Simulation summary

LiBa4GaSb4 [I222] was studied in HSE06 with spin-orbit coupling, where its Eg,dir − Eg (HSE06+SOC) equals 0.18 eV and its HSE06 band gap reduction due to spin-orbit coupling equals 0.23 eV.

BaTa2Se2S2 [Pmm2] was studied in HSE06 with spin-orbit coupling, where its Eg,dir − Eg (HSE06+SOC) equals 0.14 eV and its HSE06 band gap reduction due to spin-orbit coupling equals 0.04 eV.

Sr12Pb4Po3Te13 [Im-3m] was studied in HSE06 with spin-orbit coupling, where its Eg,dir − Eg (HSE06+SOC) equals 0.34 eV and its HSE06 band gap reduction due to spin-orbit coupling equals 1.51 eV.

SrBi2O6 [No. 162] was studied in HSE06 with spin-orbit coupling, where its Eg,dir − Eg (HSE06+SOC) equals 0.13 eV and its HSE06 band gap reduction due to spin-orbit coupling equals -0.04 eV.